Calculated properties

r²SCAN+rVV10 gives TiZrHfGeO8 in P222, No. 16 (remark: doubtful: the cell and its end members may not have kept one structure) an energy of mixing from HfZrTi2O8 and HfZrGe2O8 in the P422 structure of -16.09 meV/atom.